DFT results

* Nb6AlSi2C3 (space group Cmcm, no. 63): WC (remark: doubtful: it includes the strain energy of another functional's geometry) energy of mixing from Nb2AlC and Nb2SiC in the P63/mmc structure 11.26 meV/atom